Simulation summary

* interstitial C at the asymmetric 35.4° grain boundary (1 -4 1)/(-11 -4 5) (Σ27) in bcc W, site ranked 26 of 77 from the most stable by a learned potential, 0.78 solute atoms per nm²: RPBE (remark: not checked against measurements) solute segregation energy with respect to the most stable solute site in bulk W (negative for attraction) -1.64 eV